First-principles data

r²SCAN run on AlN (Fd-3) finished: E_form = -1.28 eV per atom [experiment: AlN (P63mc): formation enthalpy = -76.5 kcal/mol (298 K)]
r²SCAN run on (10-11)-oriented CoRu surface (P63/mmc) finished: WF = 4.63 eV
r2SCAN+U run on W5O12 (P213) finished: site magnetic moment (max.) = 1.39 Bohr magnetons, magnetic polarization J = 0.00 T, energy by which FM order is favored over the best competing order = -17.7 meV per magnetic atom
r2SCAN+rVV10 run on GaSn3Sb (C2/m) finished: B0 = 47 GPa
r2SCAN+rVV10 run on GeSi2Te5 (C2/m) finished: density = 4.95 g cm⁻³, energy relative to competing phases = 137 meV atom⁻¹, energy of cohesion = 3.22 eV per atom, N(EF) = 0.11 per eV per atom
r²SCAN run on Sc4MnNi (F-43m) finished: V/N = 20.3 Å³/atom
r2SCAN+rVV10 run on Y2Cu2MgS5 (Cmc21) finished: V/N = 20.0 Å³/atom
r2SCAN+rVV10 run on YBiIrSe5 (C2/m) finished: density = 7.77 g cm⁻³, energy relative to competing phases = 46 meV atom⁻¹, energy of cohesion = 4.43 eV per atom
r²SCAN run on (10-17)-oriented Ba6Ni3ScHfOsO18 surface (R3m) (remark: may be polar) finished: γ_surf = 1.18 J/m²
r²SCAN run on Fe8BeB15 (P1) finished: V/N = 7.2 Å³/atom
r2SCAN+U run on CuFeRh4O8 (F-43m) finished: E_form = -1.05 eV per atom
r²SCAN run on PtSi2O6 (I4/mmm) finished: density = 4.04 g cm⁻³, energy relative to competing phases = 292 meV atom⁻¹, energy of cohesion = 5.49 eV per atom, N(EF) = 0.14 per eV per atom
r²SCAN run on CuGa3O6 (Cm) finished: density = 5.87 g cm⁻³, energy relative to competing phases = 42 meV atom⁻¹, energy of cohesion = 4.62 eV per atom
r2SCAN+U run on Ba12Fe14O33 (I-4) finished: V/N = 19.1 Å³/atom
r²SCAN run on BaSnGe (P-3m1) finished: density = 5.70 g cm⁻³, energy relative to competing phases = 18 meV atom⁻¹, energy of cohesion = 3.70 eV per atom, N(EF) = 0.05 per eV per atom
r²SCAN run on HfZr3Pd (I4mm) finished: net magnetization = 0.00 μ_B/atom